Simulation summary

Formula	System	Method	Remark	Thermochemical threshold energy at 0 K [eV]
the gas-phase dissociative electron attachment e⁻ + BH3(PMe3) → BH2(PMe3)⁻ + H	-	B2GP-PLYP-D3(BJ)//ωB97X-D3(BJ)	not checked against measurements	3.93
gas-phase dissociative electron attachment e⁻ + P(tBu) → P + tBu⁻	-	PBE0-D3(BJ)//ωB97X-D3(BJ)	not checked against measurements	2.64
gas-phase dissociative electron attachment e⁻ + benzotriazole → C6H4N3 (SMILES c1ccc2c(c1)[N]N=N2) + H⁻	-	PBE0-D3(BJ)//ωB97X-D3(BJ)	not checked against measurements	3.83
the gas-phase dissociative electron attachment e⁻ + nPrSH → CH3CH2CH2S⁻ + H	parent molecule: 1-propanethiol	ωB97M-V//ωB97X-D3(BJ)	not checked against measurements	1.76
gas-phase dissociative electron attachment e⁻ + NHEt → MeCH=NH + H⁻	parent molecule: ethylaminyl radical	PBE0-D3(BJ)//ωB97X-D3(BJ)	not checked against measurements	0.63
gas-phase dissociative ionization e⁻ + Zn(allyl)Cl → Zn(allyl) + Cl⁺ + 2 e⁻	-	PBE0-D3(BJ)//ωB97X-D3(BJ)	not checked against measurements	17.44
the gas-phase dissociative ionization e⁻ + Ru(CO)2(N2) → Ru(CO)(N2) + CO⁺ + 2 e⁻	-	ωB97M-V//ωB97X-D3(BJ)	not checked against measurements	15.75
Cl⁻ production by DEA to gas-phase TaCl5(CO) with TaCl4(CO) as the neutral fragment	-	ωB97M-V//ωB97X-D3(BJ)	not checked against measurements	-0.17
the gas-phase dissociative electron attachment e⁻ + AlMe(Me-amd) → Al(Me-amd)⁻ + CH3	Me-amd: N,N'-dimethylacetamidinato	ωB97M-V//ωB97X-D3(BJ)	not checked against measurements	2.36
dissociative electron capture by gaseous HOI to give OH⁻ and atomic iodine	-	CCSD(T)//ωB97X-D3(BJ)	not checked against measurements	0.23
electron-impact fragmentation of GeF2Br2 gas into the cation GeFBr2⁺ and the atomic anion F⁻	-	PBE0-D3(BJ)//ωB97X-D3(BJ)	not checked against measurements	10.24
the gas-phase dissociative electron attachment e⁻ + SnCl4(NCMe) → SnCl3(NCMe) + Cl⁻	NCMe: acetonitrile	PBE0-D3(BJ)//ωB97X-D3(BJ)	not checked against measurements	-0.15
reaction SnH2Br(g) + e⁻ → SnHBr⁺(g) + H(g) + 2e⁻	-	r2SCAN-D4//ωB97X-D3(BJ)	not checked against measurements	10.49
the gas-phase dissociative ionization e⁻ + IrH(CO)3 → IrH(CO)2⁺ + CO + 2 e⁻	-	r2SCAN-D4//ωB97X-D3(BJ)	not checked against measurements	10.51
gas-phase ion-pair formation e⁻ + ZnMe(OH) → Zn(OH)⁻ + CH3⁺ + e⁻	-	ωB97M-V//ωB97X-D3(BJ)	not checked against measurements	11.44
the gas-phase ion-pair formation e⁻ + PCl5 → PCl4⁺ + Cl⁻ + e⁻	-	ωB97M-V//ωB97X-D3(BJ)	not checked against measurements	5.63
the gas-phase ion-pair formation e⁻ + MoCpMe(CO) → MoMe(CO)⁺ + Cp⁻ + e⁻	-	r2SCAN-D4//ωB97X-D3(BJ)	not checked against measurements; a ground state's spin is unsure	9.07
F⁻ production by DEA to gas-phase ZrF2(NH2) with ZrF(NH2) as the neutral fragment	-	B2GP-PLYP-D3(BJ)//ωB97X-D3(BJ)	not checked against measurements; a ground state's spin is unsure	3.68
the gas-phase dissociative electron attachment e⁻ + RuH2F2 → RuH2F⁻ + F	-	B2GP-PLYP-D3(BJ)//ωB97X-D3(BJ)	not checked against measurements	2.69
gas-phase dissociative electron attachment e⁻ + SnH2(NMe2)2 → SnH2(NMe2) + NMe2⁻	-	B2GP-PLYP-D3(BJ)//ωB97X-D3(BJ)	not checked against measurements	2.02
reaction AlH2Br(g) + e⁻ → AlHBr⁺(g) + H(g) + 2e⁻	-	ωB97M-V//ωB97X-D3(BJ)	not checked against measurements	10.79
electron-impact fragmentation of ReO3F gas into the cation ReO3⁺ and the atomic anion F⁻	-	ωB97M-V//ωB97X-D3(BJ)	not checked against measurements	12.76
gas-phase ion-pair formation e⁻ + InMe2(vinyl) → InMe2⁺ + C2H3⁻ + e⁻	-	r2SCAN-D4//ωB97X-D3(BJ)	not checked against measurements	8.20
electron-impact fragmentation of MnI(CO)4 gas into the cation Mn(CO)4⁺ and the atomic anion I⁻	-	PBE0-D3(BJ)//ωB97X-D3(BJ)	not checked against measurements; a ground state's spin is unsure	6.82
gas-phase ion-pair formation e⁻ + Fe(chd)(CO)2 → Fe(chd)(CO)⁻ + CO⁺ + e⁻	chd: 1,3-cyclohexadiene	B2GP-PLYP-D3(BJ)//ωB97X-D3(BJ)	not checked against measurements; the double hybrid and the other functionals disagree; a ground state's spin is unsure; spin-contaminated	15.66
electron-attachment-induced OH loss from gas-phase SO2(OH) giving SO2⁻	-	PBE0-D3(BJ)//ωB97X-D3(BJ)	not checked against measurements	0.05
dissociative electron capture by gaseous MgCl(SH) to give Mg(SH)⁻ and atomic chlorine	-	PBE0-D3(BJ)//ωB97X-D3(BJ)	not checked against measurements	3.27
gas-phase dissociative ionization e⁻ + SiCl3(NEt2) → SiCl3 + NEt2⁺ (rearranged) + 2 e⁻	-	PBE0-D3(BJ)//ωB97X-D3(BJ)	not checked against measurements	9.10
gas-phase ion-pair formation e⁻ + Sn(SiMe3)Cl3 → Sn(SiMe3)Cl2⁺ + Cl⁻ + e⁻	-	B2GP-PLYP-D3(BJ)//ωB97X-D3(BJ)	not checked against measurements	7.12
electron-impact fragmentation of WF4Cl gas into the cation WF4⁺ and the atomic anion Cl⁻	-	ωB97M-V//ωB97X-D3(BJ)	not checked against measurements	8.65
reaction GaH2Cl(g) + e⁻ → GaH2⁺(g) + Cl(g) + 2e⁻	-	PBE0-D3(BJ)//ωB97X-D3(BJ)	not checked against measurements	11.55
gas-phase DEA process e⁻ + Ta(NH2) → Ta + NH2⁻	-	PBE0-D3(BJ)//ωB97X-D3(BJ)	not checked against measurements; an atom's spin-orbit lowering may be too small	3.44